DFT results

NaAuSn2Cl6 (Pa-3) by r2SCAN => net magnetic moment μ 0.00 μB/atom
MnAl2O4 (Pnma) by r2SCAN+U => net magnetic moment μ 0.00 μB/atom
Rb3In10Sb7 (Cc) by r2SCAN+rVV10 => net magnetic moment μ 0.00 μB/atom
Sb4SeS6 (P2) by r2SCAN+rVV10 => net magnetic moment μ 0.00 μB/atom